First-principles data

Crystal & Space group & Case & Functional & Remark & Result \\
\hline
zircon-type HfSiO4 & - & B–P defect pair (B_{Si}–P_{Si}), q = 0 & r²SCAN & - & Bader charge of O (one atom 3.3 Å from the defect's centre, the higher in value of 2 sorts there) -1.42 e; Bader charge of Hf (one atom 4.0 Å from the defect's centre) 2.73 e; Bader charge of O (one atom 4.1 Å from the defect's centre) -1.49 e; Bader charge of Hf (one atom 4.1 Å from the defect's centre) 2.74 e; Bader charge of O (one atom 4.2 Å from the defect's centre) -1.48 e \\
monoclinic HfO2 & - & Ca–N defect pair (Ca_{Hf}–N_{O}), +3 charge state, on the oxygen site with 3 hafnium neighbors between 2.04 and 2.14 Å & r²SCAN & - & Bader charge of O (one atom 3.1 Å from the defect's centre) -0.86 e; Bader charge of O (one atom 3.3 Å from the defect's centre) -1.32 e; Bader charge of Hf (one atom 3.3 Å from the defect's centre) 2.62 e; Bader charge of O (one atom 3.7 Å from the defect's centre) -1.34 e; Bader charge of O (one atom 3.8 Å from the defect's centre) -1.33 e; Bader charge of O (one atom 4.0 Å from the defect's centre) -1.35 e \\
wurtzite BeO & P63mc & B on Be's site next to interstitial H, charge 0, atom: O with 1 B at 1.52 Å and 3 Be at 1.67 to 1.73 Å, 1.5 Å from the defect & r²SCAN & - & Bader charge of O (ground state) -1.68 e; change in the Bader charge of O (from the perfect crystal) 0.04 e \\
V2N & P-31m, No. 162 & O bound to the V vacancy, O coordinated by 5 V and 2 N & r²SCAN & - & Bader charge of O -1.25 e; Bader volume of O 9.1 Å³ \\
fluorinated bixbyite-type Y2O3(111) with 3.1 F atoms/nm² in bridge sites & - & surface O atom (bonded to H and 3 Y; 0.5 Å below the adsorbate-free surface's top heavy atom) beside reacted HCOOH (split into CHO2 (on Y) and H (on O)), θ = 0.52 nm⁻² & r²SCAN on r²SCAN+rVV10 geometries & other products may be lower & Bader charge of O (ground state) -1.41 e; Bader charge of O (with the core hole, counting its charge) -1.01 e \\
hydroxylated monoclinic ZrO2(001) surface (7.5 bridging OH/nm²) & - & surface O atom (bonded to 2 Zr; accepting an H bond from N; 0.8 Å below the adsorbate-free surface's top heavy atom) beside reacted Hf(NMe2)4 (turned into C8H26HfN4 (with H2 from the slab, on O)), θ = 0.93 nm⁻² & r²SCAN on r²SCAN+rVV10 geometries & other products may be lower & Bader charge of O (ground state) -1.27 e; Bader charge of O (with the core hole, counting its charge) -0.79 e \\
rhombohedral perovskite LaAlO3 & - & F–H defect pair (F_{O}–H_{i}), charge 0, atom: O with 2 Al at 1.87 to 1.94 Å and 4 La at 2.34 to 3.15 Å, 2.1 Å from the defect & r²SCAN & - & Bader charge of O (ground state) -1.51 e; change in the Bader charge of O (from the perfect crystal) 0.04 e \\
Al2O3 (amorphous, bare surface) & - & surface O atom (bonded to 2 Al, and to Ga of the adsorbate; level with the adsorbate-free surface's top heavy atom) beside intact adsorbed GaMe3, θ = 0.90 nm⁻² & r²SCAN on r²SCAN+rVV10 geometries & one small patch, and a learned potential made the glass; partly dissociated, with a bond stretched by over 18%; at best metastable, as a reacted form is lower & Bader charge of O (ground state) -1.55 e; Bader charge of O (with the core hole, counting its charge) -0.90 e \\
pristine Ir(111) & - & O atom (in O3Ru; bonded to Ru, and to Ir of the surface; one of 2 alike) of the adsorbed product of the step RuO4 → RuO3* + O*, θ = 0.98 nm⁻² & r²SCAN on r²SCAN+rVV10 geometries & the product may have lower forms & Bader charge of O (ground state) -0.74 e; Bader charge of O (with the core hole, counting its charge) -0.58 e; adsorbate's gain of Bader electrons with the core hole (which overstates the charge transfer) 0.86 \\
bare β-Si3N4(10-10) & - & O atom (in C2H3O2; bonded to C, and to Si of the surface; one of 2 alike) of reacted acetic acid (split into C2H3O2 (on Si) and H (on N)), coverage 0.76 per nm² & r²SCAN on r²SCAN+rVV10 geometries & other products may be lower; less sure, as electrons probably drifted into a level that the hole pulls down & Bader charge of O (with the core hole, counting its charge) -0.79 e; adsorbate's gain of Bader electrons with the core hole (which overstates the charge transfer) 0.24 \\
bare GaAs(110) & - & O atom (bonded to Ga and As of the surface; accepting an H bond from O) of reacted H2O2 (split into H2O (on Ga) and O (on As and Ga)), coverage 0.74 per nm² & r²SCAN on r²SCAN+rVV10 geometries & other products may be lower & Bader charge of O (ground state) -1.20 e; Bader charge of O (with the core hole, counting its charge) -0.76 e; adsorbate's gain of Bader electrons with the core hole (which overstates the charge transfer) 0.53 \\
surface-hydroxylated anatase TiO2(001) (4.7 OH_t/nm²) & - & O atom (in CH3O3S; bonded to S, and to Ti of the surface; one of 2 alike) of reacted MeSO3H (split into CH3O3S (on Ti) and H (on O)), θ = 0.78 nm⁻² & r²SCAN on r²SCAN+rVV10 geometries & the real surface's full reconstruction is left out; other products may be lower & Bader charge of O (ground state) -1.35 e; Bader charge of O (with the core hole, counting its charge) -0.77 e; adsorbate's gain of Bader electrons with the core hole (which overstates the charge transfer) 0.19; range of the initial-state O 1s shifts over the like atoms (highest less lowest) 0.16 eV \\
pristine Al(111) & - & O atom (bonded to C, and to Al of the surface) of intact adsorbed HCOOH, θ = 0.91 nm⁻² & r²SCAN on r²SCAN+rVV10 geometries & - & Bader charge of O (ground state) -1.38 e; Bader charge of O (with the core hole, counting its charge) -0.83 e; adsorbate's gain of Bader electrons with the core hole (which overstates the charge transfer) 0.42 \\
(OH + H)/GaN(10-10) (one Ga-OH bond per top Ga, one N-H bond per top N) & - & surface O atom (bonded to Ga, and to Hf of the adsorbate; accepting an H bond from N; 0.1 Å below the adsorbate-free surface's top heavy atom) beside reacted Hf(NMe2)4 (split into C6H18HfN3 (on O) and C2H7N (with H from the slab, with no bond to the surface)), θ = 1.01 nm⁻² & r²SCAN on r²SCAN+rVV10 geometries & other products may be lower & Bader charge of O (ground state) -1.28 e; Bader charge of O (with the core hole, counting its charge) -0.77 e \\
tetragonal SrTiO3 & - & Cd at the Ti position (Cd_{Ti}), charge -2, atom: O with 1 Ti at 1.81 Å, 1 Cd at 2.16 Å and 4 Sr at 2.51 to 3.11 Å, 2.2 Å from the defect & r²SCAN & - & Bader charge of O (ground state) -1.26 e; change in the Bader charge of O (from the perfect crystal) 0.05 e \\
bare Ta(110) & - & O atom (in CH2O; bonded to C, and to 2 Ta of the surface) of the adsorbed product of the step OMe* → H2C=O* + H* (earlier: OMe is adsorbed alone), coverage 0.81 per nm² & r²SCAN on r²SCAN+rVV10 geometries & the product may have lower forms & Bader charge of O (ground state) -1.17 e; Bader charge of O (with the core hole, counting its charge) -0.76 e; adsorbate's gain of Bader electrons with the core hole (which overstates the charge transfer) 0.60 \\
hydroxylated rutile-phase SnO2(110) with 4.7 on-top OH and 4.7 bridging OH per square nanometre & - & O atom (in C2H6GaO; bonded to H and Ga; accepting an H bond from O, donating an H bond to O) of the adsorbed product of the step O-GaEt2* + H2O → O-GaEt(OH)* + C2H6 (earlier: GaEt3 binds at O-H and loses Et as C2H6), θ = 0.78 nm⁻² & r²SCAN on r²SCAN+rVV10 geometries & the product may have lower forms & Bader charge of O (ground state) -1.31 e; Bader charge of O (with the core hole, counting its charge) -0.79 e; adsorbate's gain of Bader electrons with the core hole (which overstates the charge transfer) 0.26 \\
Si(100)-(2×1), with one F on each dimer atom & - & O atom (in CH2O2; bonded to H and C) of reacted HCOOH (inserted into a surface Si-Si bond), coverage 0.85 per nm² & r²SCAN on r²SCAN+rVV10 geometries & other products may be lower & Bader charge of O (ground state) -1.21 e; Bader charge of O (with the core hole, counting its charge) -0.73 e; adsorbate's gain of Bader electrons with the core hole (which overstates the charge transfer) 0.25 \\
hexagonal La2O3 & - & Al–vacancy defect pair (Al_{La}–V_{La}), q = -3 & r²SCAN & - & Bader charge of O (one atom 1.3 Å from the defect's centre) -1.47 e; Bader charge of O (one atom 1.9 Å from the defect's centre) -1.52 e; Bader charge of O (mean over 2 atoms 2.9 Å from the defect's centre) -1.52 e; Bader charge of O (mean over 2 atoms 3.1 Å from the defect's centre) -1.33 e; Bader charge of La (mean over 2 atoms 3.2 Å from the defect's centre) 2.07 e; Bader charge of O (mean over 2 atoms 3.6 Å from the defect's centre) -1.41 e \\
MgO & Fm-3m & Na on Mg's site next to Sc on Mg's site, charge 0 & r²SCAN & - & Bader charge of O (mean over 2 atoms 1.6 Å from the defect's centre) -1.58 e; Bader charge of O (mean over 4 atoms 2.6 Å from the defect's centre) -1.64 e; Bader charge of O (mean over 4 atoms 3.4 Å from the defect's centre) -1.63 e; Bader charge of Mg (mean over 3 atoms 3.9 Å from the defect's centre) 1.67 e; Bader charge of Mg (one atom 4.4 Å from the defect's centre) 1.67 e \\
RuTi & Pm-3m, No. 221 & O bound to the Ti vacancy, O coordinated by 1 Ru and 4 Ti, one Ru atom displaced from its own site onto the Ti sublattice & r²SCAN & - & Bader charge of O -1.27 e; Bader volume of O 9.8 Å³ \\
clean p(2×2)-reconstructed Si0.5Ge0.5(100) surface with asymmetric dimers & - & O atom (bonded to H and O) of intact adsorbed H2O2, θ = 0.82 nm⁻² & r²SCAN on r²SCAN+rVV10 geometries & one random arrangement of the alloy; at best metastable, as a reacted form is lower & Bader charge of O (ground state) -0.54 e \\
Ge(100)-p(2×2) (clean, buckled dimers) & - & O atom (bonded to H and C) of intact adsorbed CF3COOH, θ = 0.78 nm⁻² & r²SCAN on r²SCAN+rVV10 geometries & - & Bader charge of O (ground state) -1.18 e; Bader charge of O (with the core hole, counting its charge) -0.71 e; adsorbate's gain of Bader electrons with the core hole (which overstates the charge transfer) 0.34 \\
silanol-terminated SiO2 (α-cristobalite, (101) face) with 4.9 single ≡Si–OH sites per nm² & - & surface O atom (bonded to Si, and to Fe of the adsorbate; 0.3 Å below the adsorbate-free surface's top heavy atom) beside the adsorbed product of the step O-Fe(C5H5)* + H2O → O-Fe(OH)* + CpH (earlier: FeCp2 binds at O-H and loses Cp as CpH), θ = 0.61 nm⁻² & r²SCAN on r²SCAN+rVV10 geometries & the product may have lower forms & Bader charge of O (ground state) -1.48 e \\
bare 4H-SiC(11-20) & - & O atom (in OH; bonded to H, and to Si of the surface) of reacted H2O (split into OH (on Si) and H (on C)), coverage 0.93 per nm² & r²SCAN on r²SCAN+rVV10 geometries & other products may be lower & Bader charge of O (ground state) -1.50 e; Bader charge of O (with the core hole, counting its charge) -0.94 e; adsorbate's gain of Bader electrons with the core hole (which overstates the charge transfer) 0.26 \\